DFT-PBE run on ReFe3 (P63/mmc), (0001) surface, 6.1 Å film (remark: doubtful) finished: density of states within about 0.2 eV of the Fermi level = 1.038 states/eV per atom, spin polarisation near the Fermi level = -31.62 %, largest spin moment on one atom = 1.997 μB
DFT-PBE run on ZrPtSi2 (Pmn21) finished: volume = 15.9 Å³/atom
DFT-PBEsol run on ReGe2 (C2/m), (100) surface, 16.0 Å film finished: work function = 4.71 eV
PBE+D3(BJ) run on W4SnMo3S16 (P-6m2, no. 187) finished: volume = 18.0 Å³/atom
DFT-PBEsol run on In3GaP2As2 (Pm) finished: density = 5.139 g/cm³, mean distance to the nearest neighbour = 2.488 Å, lattice constant a = 6.797 Å, lattice constant b = 4.131 Å, lattice constant c = 7.203 Å, β of the conventional cell = 90.12 °
DFT-PBEsol run on cadmium stannate (Pbam, no. 55), (010) surface plane, thickness t = 14.9 Å finished: ionization energy = 5.92 eV
DFT-PBE run on RbLaO2 (R-3m, no. 166), (11-20) surface plane, thickness t = 3.8 Å finished: surface energy = 0.52 J/m2
DFT-PBE run on ordered Hf0.5Zr0.5SnSe4, 2D sheet finished: density of states within about 0.4 eV of the Fermi level = 0.209 states/eV per atom
DFT-r2SCAN run on KInS2 (R-3m, no. 166), (11-20) surface plane, thickness t = 7.9 Å finished: computed band gap = 2.96 eV
DFT-HSE06 run on Cd2MgS3 (P3m1, no. 156) finished: computed widest gap near the Fermi level = 2.693 eV, computed gap between filled and empty levels = 2.693 eV
DFT-HSE06 run on α-magnesium hydride (P42/mnm, no. 136), (001) surface plane, thickness t = 4.5 Å finished: electron affinity = 1.58 eV
DFT-HSE06 run on ordered Mg0.5Zn0.5O (P4/mmm, no. 123), (110) surface plane, thickness t = 17.0 Å finished: electron affinity = 2.51 eV
DFT-PBEsol run on Mo2WO9 (P-3m1, no. 164) finished: highest zone-centre vibration of the computed cell = 1010 cm⁻¹
DFT-PBE run on AlBN2 (R3m), (11-20) surface, 8.6 Å film finished: surface energy = 1.13 J/m2
MACE-MPA-0 (machine-learned potential) run on Ti2MnFe9N3 (P-3m1, no. 164) finished: bulk modulus = 190 GPa
MACE-MPA-0+D3(BJ) (machine-learned potential) run on ordered Sn1.5Ge1.5N4 (Pm, no. 6), neutral nitrogen monovacancy (VN) (site 2 of 8), 28 atoms per supercell, pure elements as reference finished: defect formation energy = 1.25 eV
PET-OMat-S (machine-learned potential) run on W3GeSi5 (Cm, no. 8), gallium incorporated on the silicon sublattice (GaSi) (site 1 of 5), 1/15 substitution finished: substitution energy = 0.58 eV
DFT-PBE run on Mg2CdCu3O6 (Cm, no. 8) finished: volume = 12.6 Å³/atom
HSE06@PBE run on LiAgCl2 (P3m1, no. 156), neutral chlorine on the lithium site (ClLi), 36-atom supercell finished: computed widest gap near the Fermi level = 2.838 eV, computed gap between filled and empty levels = 1.009 eV
DFT-PBE run on NbSTe (R3m, no. 160), 2D sheet, 1 layer thick (remark: doubtful) finished: work function = 5.00 eV
DFT-PBEsol run on Y6Sc4InGaN12 (C2/m, no. 12) (remark: doubtful: the cell and its end members may not have kept one structure) finished: energy of mixing from Y3Sc2InN6 and Y3Sc2GaN6 in the P2/m structure = 0.578 meV/atom
rev-vdW-DF2 run on 2H-tungsten disulfide (P63/mmc, no. 194), 2D sheet, 5-layer slab finished: mean electron mass = 0.56 m_e
DFT-PBEsol run on CaCuO2 (P4/mmm, no. 123), sodium incorporated on the calcium sublattice (NaCa), 1/8 substitution finished: density of states within about 0.4 eV of the Fermi level = 0.231 states/eV per atom
DFT (LDA) run on ordered Nb0.5Ta0.5TiO4 (C2/m, no. 12) (remark: doubtful) finished: density of states within about 0.4 eV of the Fermi level = 0.496 states/eV per atom